DFT results

| formula | system | functional | remark | result |
|---|---|---|---|---|
| Si3H8 adspecies on the Si termination of NbSi2(10-12) | - | optB88-vdW//rev-vdW-DF2 | the same calculation in rev-vdW-DF2 missed its lab check; some starts fell apart, so it may be short-lived | binding energy to the surface (negative if bound) -1.12 eV; reaction energy of formation from gaseous SiH4 and gaseous H2 -0.92 eV |
| SiH4 on α-cristobalite SiO2(101) with 4.9 Cl/nm² | adsorbed without dissociation, 0.61/nm² | RPA@PBEsol//r2SCAN+rVV10 | not checked against measurements | ΔE_ads (negative means binding) -0.15 eV |
| Ru(dmpd)2 adsorbed on Ru(0001) precovered with 7.5 O per nm² | 1.59 nm² cell, dmpd: 2,4-dimethylpentadienyl | rev-vdW-DF2 | this method missed its lab check on clean surfaces | binding energy to the surface (negative if bound) -1.12 eV; adsorption energy difference from the bare surface (positive if weaker) 0.00 eV |
| Ni(iPr-amd)2 adsorbed on Al/Ni-terminated NiAl(110) precovered with 7.3 CH3 per nm² | 1.64 nm² cell, iPr-amd: N,N'-diisopropylacetamidinate | r2SCAN+rVV10//rev-vdW-DF2 | the same calculation in rev-vdW-DF2 missed its lab check on clean surfaces | binding energy to the surface (negative if bound) -1.23 eV |